| Crystal | System | Method | Remark | Arrhenius activation energy of the reaction from the adsorbed state at 250 °C [eV] | log10 k_fwd (k_fwd in s⁻¹, adsorbed reactant) at 250 °C | log10 of the back-reaction rate constant in s⁻¹ at 250 °C | log10 of the reaction probability at 250 °C |
|---|---|---|---|---|---|---|---|
| amorphous SiO2 with 4.1 OH/nm² | reaction O-H* + HfCp(NMe2)3 → O-Hf(C5H5)(NMe2)2* + HNMe2 (HfCp(NMe2)3 = (cyclopentadienyl)tris(dimethylamido)hafnium) at a full inhibitor layer of trimethoxy(phenyl)silane (bound by SiPh(OMe)3 + H* → SiC8H11O2* + CH4O; 2.1 per nm²), in-plane cell area 1.45 nm², pressure of the gas 10 Pa | transition-state theory on HSE06-D3(BJ)//r2SCAN+rVV10 | not checked against measurements; an unconfirmed saddle; one patch of a glass that a learned potential made; the slab has a lower form; with estimated vibrations | 1.30 | -3.9 | 10.2 | -16.3 |